Calculated properties

Calculations on rock-salt MgO with 2 Be for Mg in 16 formula units (one quasi-random cell, (111) film at +1% biaxial strain, space group P1, pseudocubic axes a ≤ b ≤ c) with DFT-LDA (remark: not checked against measurements; includes local shifts around the defects) yield a mean polar displacement of Mg along a of 0.026 Å, a mean polar displacement of Mg along b of 0.026 Å, a mean polar displacement of Mg along c of 0.012 Å and an ionic polarization from formal charges of 19.6 μC/cm².
Calculations on rocksalt MgO with 4 Mg replaced by Be in a supercell of 16 formula units (one quasi-random cell, (001) film clamped to the lattice of TiN, space group P1, pseudocubic axes a ≤ b) with DFT (PBEsol) (remark: not checked against measurements; includes local shifts around the defects) yield a mean polar displacement of Mg along a of 0.050 Å, a mean polar displacement of Mg along b of 0.055 Å, a mean polar displacement of Mg along c of 0.070 Å and an ionic polarization from formal charges of 51.2 μC/cm².